Simulation summary

At the level of a collision-limit estimate on ωB97M-V//PBE0-D3(BJ), the gas-phase reaction Os(CO)4 → Os(CO)3 + CO (remark: not checked against measurements) shows an upper-bound log10 k(p→∞) at 200 °C, with k in s⁻¹ of -3.2, an upper-bound log10 k(p→∞) at 300 °C, with k in s⁻¹ of 0.6 and an upper-bound log10 k(p→∞) at 400 °C, with k in s⁻¹ of 3.2.
At the transition-state theory on HSE06-D3(BJ)//r2SCAN+rVV10 level, the reaction O-Si(NMe2)3* + NH3 → O-Si(NH2)(NMe2)2* + HNMe2 (co-reactant's ligand exchange; following O-H* + Si(NMe2)4 → O-Si(NMe2)3* + HNMe2; the grafted Si is bonded to one O of the surface) on α-cristobalite SiO2(101) with a single-silanol density of 4.9 nm⁻² (lateral cell size 1.63 nm²) (remark: r2SCAN+rVV10 missed its lab check on barriers; a higher saddle may lie on the way) shows a base-10 log of the elementary-step rate constant, in s⁻¹, from the adsorbed initial state at 300 °C of -3.9 and a base-10 log of the elementary-step rate constant, in s⁻¹, from the adsorbed initial state at 400 °C of -1.8.
At the TASK level, H_i near the Al2O3/In0.5Ga0.5As(110) interface (0.2 Å into the amorphous Al2O3 from interface 2, the lower (110) face of In0.5Ga0.5As against Al2O3, bonded to 1 As at charge +1, bonded to 1 Al + 1 Ga at charge -1) (remark: one site in one model; one charge is only metastable; the H stays a proton, with its electrons on the stack's own atoms; the same calculation in HSE06 missed its lab check) shows a +1/0 CTL relative to the In0.5Ga0.5As VBM of 1.48 eV.
According to PBEsol on HSE06 geometries, Ca on Al's site next to Hf on Al's site in α-Al2O3 (R-3c) (charge +1, spin 1/2, about C1 symmetry, nucleus: Hf with 6 O at 2.00 to 2.07 Å, part of the defect, 5.35 Å from the atom with the most spin) (remark: the isotropic part lacks core polarization) has an isotropic hyperfine coupling constant of ¹⁷⁷Hf of -0.49 MHz and a ¹⁷⁷Hf dipolar HFC A_dip (A∥ = A_iso + 2A_dip) of 0.02 MHz.
At the RPBE level, TiSi2 (#70) (C54-type, lattice parameters ordered b < a < c, equal triaxial tension) (remark: past the first instability in r2SCAN) shows a stress under hydrostatic tension at 9.5% mean linear strain of 19.5 GPa, a stress under hydrostatic tension at 10% mean linear strain of 19.5 GPa, a stress under hydrostatic tension at 10.2% mean linear strain of 19.6 GPa, a stress under hydrostatic tension at 10.5% mean linear strain of 19.6 GPa, a stress under hydrostatic tension at 11% mean linear strain of 19.6 GPa and a stress under hydrostatic tension at 12% mean linear strain of 19.8 GPa.
According to LDA + Kubo-Greenwood on PBEsol geometries, Nb randomly substituted for Al in NiAl (#221) (defect site fraction 2.8/100 overall, 6% on Al sites, FM initial guess, static ions, mean over x, y and z) has a ρ0↑ (↑ = spin parallel to the starting moments) of 78 μΩ·cm and a residual electrical resistivity of the down-spin subband alone (initial moments taken as spin up) of 78 μΩ·cm.
At the HSE06 on r2SCAN geometries level, an O atom (bonded to 3 Ga and 1 Zn; to 2 Ga and 1 Zn without the defect; 3.70 Å from the defect) at an O vacancy (charge +2; the missing O was bonded to 2 In, 1 Ga and 1 Zn; nearest metals In at 2.0 Å, Zn at 2.0 Å, In at 2.4 Å, Ga at 2.6 Å and Ga at 3.6 Å) in amorphous multicomponent oxide with In, Ga and Zn cations in a mole ratio of 2:3:1 (remark: such values missed their lab check; a learned potential made the glass) shows a ¹⁷O quadrupole coupling C_Q (eQV_zz/h) of -4.21 MHz.
According to ωB97M-V//ωB97X-D3(BJ), the reactant complex of the gas-phase oxidative addition Cu(hfac) + CH3CH2I → Cu(C2H5)(hfac)I (singlet; hfac: hexafluoroacetylacetonate) (remark: not checked against measurements) has an enthalpy relative to the separated reactants at 298 K of -101.9 kJ/mol.
According to LAK on r2SCAN geometries, an H atom (neighbours Ga at 1.62 Å (which has 3 O), Ga at 1.79 Å (4 O); nearest O at 2.60 and 2.60 Å) at an O vacancy holding one H (charge -1; as H on metal; the missing O was bonded to 1 In and 3 Ga; nearest metals Ga at 1.4 Å, Ga at 2.0 Å, Ga at 2.3 Å, In at 3.1 Å and Ga at 3.3 Å) in amorphous ternary oxide containing indium and gallium in a mole ratio of 1 to 2 (remark: such values missed their lab check, which had only other elements; a learned potential made the glass; metals trap two of the electrons, and in HSE06 such forms are almost never as stable as charge +1) has a C_Q(²H) of 0.097 MHz and a quadrupolar asymmetry parameter ηQ of 0.10.
At the r2SCAN meta-GGA level, a Ga atom (bonded to 4 O; 3.75 Å from the defect) at an O vacancy holding one H (charge +1; as H on metal; the missing O was bonded to 1 In and 2 Ga; nearest metals In at 1.6 Å, Ga at 1.9 Å, Ga at 3.2 Å, In at 3.2 Å and Ga at 3.3 Å) in amorphous ternary oxide containing indium and gallium in a mole ratio of 2 to 1 (remark: such values missed their lab check; a learned potential made the glass; includes a lasting rearrangement of the glass; the sign means little, as η is near 1) shows a NQCC C_Q for Ga-71 of 21.4 MHz and a quadrupolar asymmetry parameter ηQ of 0.91.
At the binary-encounter-Bethe (BEB) theory on G0W0 levels//ωB97X-D3(BJ) level, gaseous AsHI (name: hydridoiodoarsenic) (remark: not checked against measurements) shows an electron-impact total ionization cross section (TICS) at 70 eV of 10.2 Å², an electron-impact total ionization cross section (TICS) at 100 eV of 9.20 Å², an electron-impact total ionization cross section (TICS) at 200 eV of 6.57 Å², an electron-impact total ionization cross section (TICS) at 500 eV of 3.55 Å² and an electron-impact total ionization cross section (TICS) at 1000 eV of 2.08 Å².
According to HSE06 on r2SCAN geometries, an In atom (bonded to 6 O; 2.40 Å from the defect) at an O vacancy holding two H (charge +2; as one H on metal and a hydroxyl; the missing O was bonded to 1 In and 3 Zn; nearest metals Zn at 1.7 Å, In at 1.9 Å, Zn at 2.2 Å, Zn at 2.7 Å and In at 3.3 Å) in amorphous In-Zn oxide (In:Zn = 1:2) (remark: such values missed their lab check, which had only other elements; a learned potential made the glass) has a ¹¹⁵In quadrupole coupling C_Q (eQV_zz/h) of -87 MHz.
At the PBE0-D3(BJ)/SMD//B3LYP-D4 level, Si–Ge bond cleavage in Si(OH)3-GeH3 (a cluster model of SiGe) by HF together with H3O⁺ in aqueous solution (3 additional explicit water molecules, 1 M preassociated etchant, associative pathway) (remark: this method missed its lab check; in ωB97M-V/SMD it lies below a neighboring minimum, so is no barrier from that side) shows a ΔG‡ of TS3 (step with 2 H transfers) with respect to the separated reactants at 25 °C of 60.6 kJ/mol.
At the r2SCAN+rVV10 level, the band of the O-H stretch of OH bonded to Si (one mode per cell) at the reacting site after the step O-H* + O-MoO2Cl* → (O)2MoO2* + HCl (earlier: MoO2Cl2 binds at O-H and loses Cl as HCl) on (OH + H)/Si(100)-(2×1) with one pair on every dimer and all pairs oriented alike along the row (A_cell = 1.2 nm²) (remark: the product may have lower forms) shows a harmonic normal-mode frequency of 3797 cm^-1, an anharmonic wavenumber estimated from a Morse potential of 3609 cm^-1 and a harmonic wavenumber after deuteration (H → D) of 2765 cm^-1.
At the r2SCAN meta-GGA level, V_O close to the interface in SiO2/Si(001) model 3 (0.1 Å into the amorphous SiO2 from interface 1, total charge 0, reaction: Si-Si + H2O → Si-OH + H-Si) (remark: one path at one site in one model; not checked against measurements) shows a forward activation energy of 1.75 eV, a reverse reaction barrier of 2.42 eV and a ΔE_rxn of -0.67 eV.
At the LAK with a full core hole on r2SCAN geometries level, an O atom (of a hydroxyl; neighbours Ga at 1.90 Å (which has 4 O), Zn at 2.19 Å (4 O), Zn at 2.41 Å (4 O); H at 0.991 Å; 0.99 Å from the defect) at interstitial H (charge +1; as a hydroxyl; nearest metals Zn at 2.4 Å, Ga at 2.5 Å, Zn at 2.6 Å, Zn at 2.6 Å and Zn at 2.8 Å) in amorphous ternary oxide containing gallium and zinc in a mole ratio of 1 to 5 (broadened by 1 eV, energy scale aligned to the experimental peak of ZnO) (remark: not checked against measurements; a learned potential made the glass; includes a lasting rearrangement of the glass) shows an absolute height of the 1st of 2 peaks in the oxygen K-edge absorption spectrum of 1.14 Mb and a X-ray absorption cross-section σ at the 2nd of 2 O K-edge peaks of 0.40 Mb.